Computed values

Al3Cu4Ti (I4/mmm, no. 139) by HSE06 (remark: doubtful: it relaxed to a cell whose proportions differ from the given one's by over 8%) -> formation energy -0.20 eV atom⁻¹
C2NNbTa2 (Cm, no. 8) by OFR2 (remark: doubtful: it includes the strain energy of another functional's geometry) -> formation energy -0.68 eV atom⁻¹
As4BGaIn2 (P3m1, no. 156) by r2SCAN -> formation energy -0.07 eV atom⁻¹
La2RuSe (R-3m, no. 166) by SOGGA -> formation energy -0.82 eV atom⁻¹
ordered Sb2Se0.5Te2.5 (R-3m, no. 166) by rVV10 -> formation energy -0.15 eV atom⁻¹
CuHf3Rh2 (P4/mmm, no. 123) by HSE06 -> formation energy -0.70 eV atom⁻¹
AgCuGa (P-6m2, no. 187) by r2SCAN -> formation energy 0.03 eV atom⁻¹
ordered InSb0.75As0.25 (P3m1, no. 156) by PBEsol -> formation energy -0.08 eV atom⁻¹
PdNi2Al3 (P4/mmm) by r2SCAN+rVV10 -> formation energy -0.73 eV atom⁻¹
O4RuV (Cmmm, no. 65) by HSE06 (remark: doubtful: the cells may be in different spin or electronic states, so their differences needn't come from the stated change) -> formation energy -1.65 eV atom⁻¹
Ge2SSe2Te (P3m1) by r2SCAN (remark: doubtful: it includes the strain energy of another functional's geometry) -> formation energy -0.07 eV atom⁻¹
Cl6Cs2IrTl (Fm-3m, no. 225) by vdW-DF-cx -> formation energy -1.63 eV atom⁻¹
Sr3SeTe2 (P-3m1) by MS0 -> formation energy -1.99 eV atom⁻¹
AlIn6Zr (P4/mmm, no. 123) by optB88-vdW (remark: doubtful: it includes the strain energy of another functional's geometry) -> formation energy 0.01 eV atom⁻¹
Ga7Hf (Fm-3m, no. 225) by PBEsol -> formation energy -0.16 eV atom⁻¹
InIr2Sc (P4/mmm, no. 123) by HSE06 (remark: doubtful: it includes the strain energy of another functional's geometry) -> formation energy -0.82 eV atom⁻¹
GePb3Si4 (Pm, no. 6) by r2SCAN -> formation energy 0.30 eV atom⁻¹
RuTiV2 (F-43m, no. 216) by RPA@r2SCAN -> formation energy -0.28 eV atom⁻¹
CaGa4Mg2 (I4/mmm, no. 139) by HSE06 -> formation energy -0.24 eV atom⁻¹
Cu3AsSeS3 (R3m) by HSE06 -> formation energy -0.26 eV atom⁻¹
Hf2Sn (I4/mmm, no. 139) by MACE-MPA-0 (machine-learned potential) -> formation energy -0.29 eV atom⁻¹
Cu3Nb2O8 (P-1) by BEEF-vdW (remark: not the ground state; doubtful: it includes the strain energy of another functional's geometry) -> formation energy -1.67 eV atom⁻¹
ordered GaAs0.8Sb0.2 (Cm, no. 8) by r2SCAN -> formation energy -0.40 eV atom⁻¹
Al2ScSi2 (P-3m1, no. 164) by PET-MAD-S 1.6 (machine-learned potential) -> formation energy -0.33 eV atom⁻¹
Ga8N5P3 (P3m1, no. 156) by r2SCAN -> formation energy -0.35 eV atom⁻¹
Hf2NS (P63/mmc, no. 194) by SevenNet-0 (machine-learned potential) -> formation energy -1.61 eV atom⁻¹
AlGa3GeSb2Te (Cm, no. 8) by MACE-MPA-0 (machine-learned potential) -> formation energy -0.16 eV atom⁻¹
GaIr2Y2 (Immm, no. 71) by PBEsol -> formation energy -0.85 eV atom⁻¹
Y3RhZn2 (P4/mmm) by BLYP -> formation energy -0.66 eV atom⁻¹
As2BaNiZn (I-4m2, no. 119) by rSCAN -> formation energy -0.69 eV atom⁻¹
Cd2Au3Si (R-3m) by HSE06 -> formation energy -0.03 eV atom⁻¹
scheelite-type CaMoO4 (I41/a) by LDA -> formation energy -2.88 eV atom⁻¹ [measured: formation enthalpy -1546.8 kJ/mol (298 K)]